t-Hf0.5Zr0.5O2:Sb (P42/nmc) with 12.5% Sb on the cation sublattice and 3.12% charge-compensating V_O on the O sublattice, stress-free, one quasi-random Hf14Zr14Sb4O62 cell by r2SCAN (remark: not checked against measurements; the tetragonal cell is distorted, and is tetragonal only on average) → mean optical dielectric constant 5.06